DFT results

| crystal | space group | case | functional | remark | highest Γ-point phonon frequency [1/cm] |
|---|---|---|---|---|---|
| CSi3 | P3m1 | +1% uniaxial strain along [0001] | PBE | without LO-TO splitting | 684 |
| GaAlRu₄O₈ | F4̄3m | - | PET-OMat-S (machine-learned potential) | without LO-TO splitting | 624 |
| B₂NP | P6̄m2 | - | PBE+D3(BJ) | without LO-TO splitting | 1347 |
| TiZnO₃ | C2/m | - | PBEsol | without LO-TO splitting | 810 |
| BiY₂O₂ | I4/mmm | - | r2SCAN | without LO-TO splitting | 537 |
| CoMnRuSi | F4̄3m | - | MACE-MPA-0 (machine-learned potential) | without LO-TO splitting | 302 |
| YTlS₂ | R3̄m | - | PET-OMat-S (machine-learned potential) | without LO-TO splitting | 258 |
| GeSSe | - | two-dimensional (2D) nanosheet | revPBE | without LO-TO splitting | 351 |